DFT results

Within PBEsol ΔSCF on r2SCAN+rVV10 geometries, a C atom (bonded to 2 H, O and C) of intact adsorbed EtOH on pristine NiAl (110) facet (coverage 1.08 per nm²) (remark: not checked against measurements; the hole is probably overscreened in this small cell) is found to have a core-level C 1s binding-energy shift (relative to C bonded to 2 H, O and C in gaseous EtOH, after adding the adsorbate-free surface's work function) of -0.64 eV.
Within r2SCAN, an O atom (bonded to 1 Ga and 2 Zn; to 1 Ga and 3 Zn without the defect; 2.98 Å from the defect) at interstitial H (charge -1; as a hydroxyl; nearest metals Ga at 2.3 Å, Zn at 2.4 Å, Ga at 2.7 Å, Ga at 2.8 Å and Zn at 2.9 Å) in amorphous oxide of Ga and Zn in the atomic ratio 1:2 (remark: such values missed their lab check; a learned potential made the glass; metals trap two of the electrons, and in HSE06 such forms are almost never as stable as charge +1) is found to have a ¹⁷O quadrupolar coupling constant C_Q of 4.97 MHz and a quadrupolar asymmetry parameter η$_Q$ of 0.32.
Within PBE0-D3(BJ)//ωB97X-D3(BJ), the gas-phase dissociative electron attachment e⁻ + Ir(acac)3 → Ir(acac)2 + acac⁻ (acac: acetylacetonato) (remark: not checked against measurements) is found to have a reaction threshold energy from thermochemistry at 0 K of 0.59 eV.
Within harmonic transition-state theory on rev-vdW-DF2, the conversion of adsorbed CH$_3$C and adsorbed oxygen into adsorbed CH$_2$C and adsorbed OH on Mo(321) (remark: this method missed its lab check on barriers) is found to have a 200 °C forward rate constant per site at unit coverages, log10(k/s⁻¹) of 1.2, a 300 °C forward rate constant per site at unit coverages, log10(k/s⁻¹) of 3.2, a 400 °C forward rate constant per site at unit coverages, log10(k/s⁻¹) of 4.7 and a log10 of the backward rate constant in site⁻¹ s⁻¹ at 300 °C and unit coverages of 4.8.
Within rev-vdW-DF2, ZnEt2 adsorbed on bare Ru(0001) (coverage 0.63 per nm², reacted: split into ZnC2H5 (on Ru) and C2H5 (on Ru), 1 Zn-C bond opened) is found to have a length of the shortest adsorbate-to-surface C-Ru bond of 2.18 angstrom.
Within r2SCAN+rVV10, CoCp(CO)2 adsorbed on bare anatase TiO2(101) (coverage 0.86 per nm², intact) is found to have a Bader charge on the adsorbate (net, positive for electron loss) of 0.05 e and an adsorbate-induced shift of the vacuum level of -0.82 eV.
Within r2SCAN+rVV10, adsorbed acacH (enol) on the bare InP(110) surface (coverage 0.68 per nm², intact) is found to have a Bader charge on the adsorbate (net, positive for electron loss) of -0.02 e and an adsorbate-induced shift of the vacuum level of -0.98 eV.
Within r2SCAN, ruthenium aluminide (space group Pm$\bar{3}$m) (in shear on (110) along [1-10], other stresses relaxed) is found to have a shear-induced dilatation at 1.4% shear strain of 0.0 %, a shear-induced dilatation at 3.5% shear strain of 0.0 %, a shear-induced dilatation at 7% shear strain of 0.2 %, a shear-induced dilatation at 10.5% shear strain of 0.4 %, a shear-induced dilatation at 14% shear strain of 0.8 % and a shear-induced dilatation at 17.5% shear strain of 1.2 %.
Within B3LYP-D4/C-PCM, the first transition state in the aqueous cleavage of the Si-N bond of Si(NH2)2(OH)-NHSiH3 (a cluster model of silicon nitride) by HF with H3O⁺ (3 further explicit waters, etchant at 1 mol/L, its parts already together, associative path; at this point: Si-F forms and H transfer) is found to have a length of the Si–N bond to the leaving group of 1.700 angstrom, an imaginary frequency magnitude of 68 cm^-1, a length of the forming Si–F bond of 2.608 angstrom and an attack angle relative to the bond to the leaving group of 80 degrees.
Within r2SCAN, an In atom (neighbours O at 2.05, 2.10, 2.12, 2.14 and 2.18 Å; nearest metal Zn at 2.99 Å; 2.8 Å from the defect) at interstitial H (charge 0; as H on metal; nearest metals Zn at 2.0 Å, In at 2.2 Å, Zn at 2.6 Å, In at 2.8 Å and In at 3.1 Å) in amorphous In-Ga-Zn oxide (In:Ga:Zn = 4:1:1) (remark: a learned potential made the glass; the structure isn't a minimum in HSE06; this method's Ga and In couplings were 30 to 70% too small in two measured radicals; the isotropic part lacks core polarization; this form is never the stable one in HSE06) is found to have an isotropic ¹¹⁵In HFCC of -54.9 MHz, a ¹¹⁵In hyperfine interaction along the principal axis of weakest coupling of -53.1 MHz, a ¹¹⁵In A-tensor principal value (middle by absolute value) of -55.6 MHz and a principal hyperfine parameter A$_{ii}$ of ¹¹⁵In (largest in magnitude) of -56.2 MHz.
Within transition-state theory on rev-vdW-DF2//r2SCAN+rVV10, the reaction HfCp(NMe2)3 → C11H22HfN3* + H* (by C-H scission; HfCp(NMe2)3 = (cyclopentadienyl)tris(dimethylamido)hafnium) at a full inhibitor layer of 1-hexyne (bound by BuCCH → C6H9* + ½ H2; 5.4 per nm²), less one molecule per cell, on pristine W(110) (1.48 nm² cell, gas at 10 Pa) (remark: not checked against measurements; a product has no bond to the surface, and might desorb; an unconfirmed saddle; with estimated vibrations) is found to have a log10 of the reverse rate constant in s⁻¹ at 250 °C of -4.2.
Within harmonic transition-state theory on r2SCAN+rVV10//rev-vdW-DF2, the reaction Rh(Me-amd)(CO)2* → Rh(CH3NC(CH3)NCH2)(CO)2* + H* on Rh(111) (Me-amd: N,N'-dimethylacetamidinate) (remark: the same calculation in rev-vdW-DF2 missed its lab check on barriers; the slab's lower magnetic state isn't used) is found to have a base-10 logarithm of the forward reaction rate constant in s⁻¹ at 200 °C of 6.7, a base-10 logarithm of the forward reaction rate constant in s⁻¹ at 300 °C of 8.0, a base-10 logarithm of the forward reaction rate constant in s⁻¹ at 400 °C of 8.9 and a base-10 logarithm of the reactive sticking coefficient at 300 °C of 0.0.
Within RPBE//r2SCAN+rVV10, the ligand transfer F* + SiCl4 → Cl* + SiFCl3, which hands Cl to the added Hf atom (originally bonded to 6 F) on HfF$_4$(100) with one added HfF$_4$ unit (1.52 nm² cell) (remark: r2SCAN+rVV10 missed its lab check on barriers) is found to have an E(TS) − E(adsorbed state) of 0.37 eV, a ΔE$_{TS}$ (relative to the separated reactants) of 1.11 eV, a reverse reaction barrier with the products still adsorbed of 0.80 eV and a max_(i<j) (E$_j$ − E$_i$) along the reaction path, including desorption of 1.11 eV.
Within r2SCAN+rVV10, Hf$_{0.5}$Zr$_{0.5}$O$_2$ (polar orthorhombic Pca2₁) doped with Al on 6.25% of the cation sublattice and charge-balanced by vacancies on 1.56% of O sites (stress-free, one quasi-random Hf15Zr15Al2O63 cell, uniform polarization reversal with oxygen crossing the cation planes, through Pbcm) is found to have a mean anion displacement between the two polarization states, relative to the cations of 0.760 angstrom and a mean effective charge of an anion over its switching displacement of -2.02 e.
An In atom (with a share of the trapped electrons; neighbours O at 2.09, 2.16, 2.18 and 2.19 Å; nearest metal Ga at 2.88 Å; 1.9 Å from the defect) at an O vacancy (charge 0; the missing O was bonded to 2 In, 1 Ga and 1 Zn; nearest metals Ga at 1.6 Å, In at 1.9 Å, Zn at 2.0 Å, In at 2.3 Å and In at 3.6 Å) in InGaZnO$_4$ quenched into the amorphous state at 270 K ps⁻¹ was studied in LAK on r2SCAN geometries (remark: such values missed their lab check, which had only other elements; a learned potential made the glass), where its ¹¹⁵In C_Q equals 139 MHz and its quadrupolar asymmetry parameter η$_Q$ equals 0.83.
Within TASK on r2SCAN geometries, In-site-doped InP (F-43m) with 7.3×10²⁰ Be atoms per cm³ (3.7% of that sublattice) (periodic array of neutral dopants, at the undoped r2SCAN+rVV10 lattice, no spin-orbit coupling) (remark: not checked against measurements) is found to have a number of free holes contributed by each dopant atom of 1.